interstitial O2 molecule in 1:1:2 amorphous In-Ga-Zn oxide (ratio In:Ga:Zn), at a site beside a void where it rests at charge 0 as a triplet O2 molecule, with O bonded to no metal, and O bonded to Zn at 2.36 Å, Zn at 2.44 Å | HSE06 (relaxed in HSE06) (remark: a learned potential made the glass; not checked against measurements, and a related check on crystals missed; one site in one model) | transition level below conduction band (0/-2) 0.72 eV | transition level below conduction band (0/-1) 0.68 eV | transition level below conduction band (-1/-2) 0.77 eV
Ta interstitial in a-TaB2, relaxed from the largest voids, mean over sites | DFT-r2SCAN (remark: not checked against measurements; a learned potential made the glass) | solution energy (against bulk Ta) -0.05 eV
gas-phase reaction Te(nPr)2 → Te(nPr) + nPr | PBE0-D3(BJ) | Te-C distance to the leaving ligand in the reactant 2.148 Å | total Wiberg-Mayer bond order to the leaving ligand 0.97 | relaxed force constant of the bond that breaks 208 N/m | Bader charge on the leaving ligand in the reactant -0.19 e | electronic dissociation energy to unrelaxed fragments 278 kJ/mol
C2H4 adsorbed on the Al/Rh-terminated RhAl(110) surface | optB88-vdW//rev-vdW-DF2 (remark: the same calculation in rev-vdW-DF2 missed its lab check) | adsorption energy (negative if bound) -1.03 eV | formation energy (against CH4(g) and H2(g)) 1.28 eV